CoCu2O4 (#227) by r2SCAN+U => formation energy from the elements -0.82 eV per atom
Ni13Mg2Ca3 (#166) by r²SCAN => net magnetic moment μ 0.26 Bohr magnetons per atom